| Formula | Space group | System | Functional | Result |
|---|---|---|---|---|
| In2Al5P3As4 | R3m, No. 160 | uniaxially strained by -1.5% along [0001] | DFT (LDA) | energy relative to the unstrained cell 2.084 meV/atom; uniaxial stress, positive in tension -1.954 GPa |
| AlInSi2S6 | Cm, No. 8 | +2.4% axial strain along [100] at fixed cross-section | rVV10 | energy relative to the unstrained cell 2.247 meV/atom; uniaxial stress, positive in tension 1.305 GPa |
| InAl4P4As | R3m, No. 160 | uniaxially strained by -2% along [1-100] | MACE-MPA-0 (machine-learned potential) | energy relative to the unstrained cell 3.024 meV/atom; uniaxial stress, positive in tension -2.139 GPa |
| RbMgTlF4 | I4mm | +2.4% biaxial strain in the (001) plane | DFT-PBEsol | energy relative to the unstrained cell 5.141 meV/atom; mean in-plane stress, positive in tension 2.009 GPa |
| AlBAs2 | P-4m2, No. 115 | +0.75% (001) biaxial strain | PET-MAD-S 1.6 (machine-learned potential) | energy relative to the unstrained cell 1.151 meV/atom; mean in-plane stress, positive in tension 1.340 GPa |
| Li2O | P42/mnm, No. 136 | uniaxially strained by +0.75% along [100] | PBEsol+D3(BJ) | energy relative to the unstrained cell -0.017 meV/atom; uniaxial stress, positive in tension -0.132 GPa |
| BaSrAsI | R3m | -0.8% biaxial strain in the (11-20) plane | DFT-r2SCAN | energy relative to the unstrained cell 0.860 meV/atom; mean in-plane stress, positive in tension -0.445 GPa |
| Hg3ZnSeTe3 | Pmm2, No. 25 | +2.4% (001) biaxial strain | PET-OMAD-S (machine-learned potential) | energy relative to the unstrained cell 4.148 meV/atom; mean in-plane stress, positive in tension 0.870 GPa |